crystal  symmetry  case  theory  theoretical bandgap [eV]
AsF5  I4/m  at 1 GPa  HSE06@PBE  6.04
W3Mo2  Fmmm  +1% biaxial strain in the (001) plane  PBE  0.00